Simulation summary

| Formula | System | Theory | Remark | Intensity-weighted mean harmonic frequency [cm⁻¹] |
|---|---|---|---|---|
| hydroxylated (101) face of α-cristobalite SiO₂ with 4.9 OH nm⁻² present as single silanols | band of the antisymmetric C-H stretch of CH3 bonded to O (4 modes per cell) at the reacting site after the step O-Hf(OMe)3* → O-HfH(OMe)2* + H2C=O (earlier: Hf(OMe)4 monomer binds at O-H and loses OMe as MeOH), simulation cell of 1.6 nm² | rev-vdW-DF2 | such values missed their lab check in r2SCAN+rVV10; the product may have lower forms | 2989 |